Formula & Space group & Theory & Remark & Theoretical band gap [eV] \\
\hline
Cu2ZnGeSeS2Te & Cm & GAM & doubtful: the gap is so narrow that the bands may be crossed or inverted & 0.12 \\